Simulation summary

* bare Mo(110) surface, reaction WCl5 → WCl4* + Cl* (dissociative adsorption), 1.12 nm² cell: rev-vdW-DF2//r2SCAN+rVV10 (remark: not checked against measurements) reaction energy with the separated reactants as the zero of energy, to the product -6.04 eV, E(product, best site found) − E(separated reactants) -6.89 eV
* CCC(CH2)CO* dissociation into CH2CCC* and CO* on Ru(10-15): optB88-vdW//rev-vdW-DF2 (remark: not checked against measurements) surface reaction energy ΔE, each adsorbate in its own cell -0.40 eV